- beta-Li2BeSiO4: an optimally tuned hybrid (PBE-based) calculated difference between the minimum direct gap and the fundamental gap with the optimally tuned hybrid functional 0.29 eV, tuned fraction of short-range exact exchange 37.2 %, mean-square spread of the Wannier orbital chosen for optimal tuning 0.90 Å²
- Ni7B3(10-10) surface (P6_3mc): RPBE E_ad of C using RPBE 1.96 eV, E_ad of O using RPBE -0.53 eV, DFT-RPBE ΔΔE_ads(C − O) 2.49 eV
- Pb2SnF6 (Cmcm): r²SCAN+rVV10 volume per atom 18 Å^3/atom
- Re4As6Se3 (R3m): r2SCAN density ρ 9.41 g/cm^3, energy above the lowest-energy combination of other phases -17 meV atom⁻¹, E_coh 4.47 eV/atom, total density of states (TDOS) at E_F 0.05 per eV per atom